Calculated properties

r2SCAN run on LaAu2AgGa2 (space group P-3m1) finished: average volume per atom = 20.6 Å^3/atom
rev-vdW-DF2 run on TiPt2SSe5 (space group Cm) finished: average volume per atom = 21.1 Å^3/atom
r2SCAN run on CCr2Ga MAX phase (space group P6_3/mmc), +1% [0001] uniaxial strain finished: average volume per atom = 11.0 Å^3/atom
PET-OMAD-S (machine-learned potential) run on ordered Mg0.25Zn0.5Hg0.25Se (space group Aem2) finished: average volume per atom = 24.7 Å^3/atom
PBEsol run on N4RuTi2Zr (space group P-6m2) finished: average volume per atom = 10.2 Å^3/atom
rVV10 run on C8H6Se2 (space group P2_1/c), at p = 4 GPa finished: average volume per atom = 10.2 Å^3/atom
MACE-MPA-0 (machine-learned potential) run on AlGaHfMgO6 (space group R3) finished: average volume per atom = 10.4 Å^3/atom
PBEsol run on B2Fe3 (space group P4/mbm), at p = 1.5 GPa finished: average volume per atom = 8.3 Å^3/atom
LDA run on ordered Ca2Sn0.5Ge0.5Se3 (space group C2/m) finished: average volume per atom = 24.4 Å^3/atom
HISS run on GaTaY (space group P4/nmm) finished: average volume per atom = 21.8 Å^3/atom
PET-OMAD-S (machine-learned potential) run on ordered Sc3Te0.5Se0.5 (space group Amm2), biaxially strained by +1% in the (001) plane finished: average volume per atom = 21.9 Å^3/atom
PBEsol run on Cu6InSn (space group P-6m2), biaxially strained by +1.5% in the (0001) plane finished: average volume per atom = 14.0 Å^3/atom